Within GAM, Pb8Cd2Te3SSe6 (Pm) (remark: doubtful: it includes the strain energy of another functional's geometry) is found to have a ΔE_mix vs. R3m Pb4CdS2Se3 and R3m Pb4CdTe2Se3 of 3.070 meV atom⁻¹.